- C–Hf pair (neutral atoms, isolated), lowest state found, classical two-body scattering using the repulsive portion of V(R), COM collision energy: scalar-relativistic MP2 (remark: not checked against measurements; less sure, as one determinant describes the pair poorly) transport cross section at 100 eV 2.54 Å², transport cross section at 300 eV 1.55 Å², transport cross section at 1000 eV 0.772 Å², transport cross section at 3000 eV 0.362 Å²
- amorphous Ga-Zn-O with Ga:Zn = 2:1, Zn atom (bonded to 4 O; 2.76 Å from the defect) at an O vacancy (charge 0; the missing O was bonded to 1 Ga and 2 Zn; nearest metals Zn at 1.3 Å, Ga at 1.8 Å, Zn at 2.8 Å, Ga at 3.0 Å and Zn at 3.1 Å): HSE06 on r²SCAN geometries (remark: such values missed their lab check; a learned potential made the glass; includes a lasting rearrangement of the glass) ⁶⁷Zn NQCC (C_Q) -34.8 MHz
- migration of the H atom deeper into tetragonal WSi2 at its Si-terminated (112) surface, most weakly bound atom of a 9.7 atoms/nm² H adlayer (8 per cell), the rest remaining adsorbed, from its most stable subsurface site within 2.15 Å of the surface to its most stable site at a depth of 2.15–4.3 Å: RPBE on rescaled rev-vdW-DF2 geometries (remark: not checked against measurements) effective barrier for the overall process, ZPE not included 0.29 eV
- a-InGaZnO (In:Ga:Zn = 1:1:2), Zn atom (bonded to 4 O; 3.69 Å from the defect) at an O vacancy (charge 0; the missing O was bonded to 2 Ga and 1 Zn; nearest metals Ga at 1.5 Å, Ga at 1.8 Å, Ga at 3.2 Å, Zn at 3.3 Å and Zn at 3.4 Å): r²SCAN (remark: not checked against measurements; a learned potential made the glass; includes a lasting rearrangement of the glass; with the core hole its sign may differ) initial-state chemical shift of the Zn 1s binding energy from its mean in the defect-free film 0.09 eV, Zn 1s binding energy shift in the initial-state approximation, relative to the same atom without the defect 0.17 eV